Simulation summary

an O vacancy with added 2 F near the interface of amorphous HfO2 on amorphous In2O3 (0.0 Å into the amorphous HfO2 from interface 1) was studied in HSE06 hybrid DFT (remark: one site in one model; a lower structure may be missing; includes a wider rearrangement of the stack; not checked against measurements), where its dissociation energy into 2 separate interstitial F atoms 5.1 Å into amorphous HfO₂ (positive if bound), Fermi level at the valence band maximum of amorphous In₂O₃ equals 3.67 eV, its dissociation energy into 2 separate interstitial F atoms 5.1 Å into amorphous HfO₂ (positive if bound), Fermi level at midgap in amorphous In₂O₃ equals 3.67 eV and its Eb (positive = bound) vs. 2 isolated interstitial F atoms 5.1 Å into a-HfO₂, EF at the CBM of a-In₂O₃ equals 3.67 eV.